First-principles data

[optB88-vdW//rev-vdW-DF2] reaction Ru(EtCp)(dmpd)* → Ru(cyclo[C(CHCH3)CHCHCHCH])(dmpd)* + H* on Ru(0001), dmpd: 2,4-dimethylpentadienyl (remark: this method puts whole depositions too far uphill; an adsorbed state has a lower form, perhaps behind a barrier): energy of reaction with all species adsorbed separately = -2.47 eV
[RPBE//rev-vdW-DF2] CHCHCHCHCC* → CCHCHCHCC* + H* on Mo(111) (remark: not checked against measurements): energy of reaction with all species adsorbed separately = -0.52 eV
[RPBE//r2SCAN+rVV10] OH-terminated α-cristobalite SiO2(101) with 4.9 OH nm⁻² as single silanols, reaction O-SiH2(NHtBu)* + H → O-SiH(NHtBu)* + H2 (hydrogen abstraction by a radical; following O-H* + SiH2(NHtBu)2 → O-SiH2(NHtBu)* + tBuNH2; the grafted Si is bonded to one O of the surface), A_cell = 1.63 nm² (remark: not checked against measurements): overall reaction energy ΔE (isolated reactants → isolated products) = -0.74 eV, ΔE (separated reactants → adsorbed products, before desorption) = -0.69 eV, desorption energy of the gas-phase product = -0.05 eV